We ran vdW-DF2 on Eu (No. 229) (remark: in its own antiferromagnetic order) and found that its net magnetic moment μ is 0.0 μB per atom.

When CdI2-type CoBr₂ is calculated with r2SCAN (remark: in its own antiferromagnetic order), the net magnetic moment μ is 0.0 μB per atom.